Computed values

DFT-LDA gives Nb3Al2 (P4/mbm) (at 10 GPa) a density of states within about 0.2 eV of the Fermi level of 0.376 states/eV per atom.